Simulation summary

With HSE, we obtain for Sc2ZrIn [P4/mmm, No. 123] ((001)-plane biaxial strain: -1%) a V/N of 23 Å³/atom. With GGA-PBEsol, we obtain for Ba2IrCu [R3m] a lowest ω_opt(Γ) (< 0 if imaginary) of 58.31 cm-1.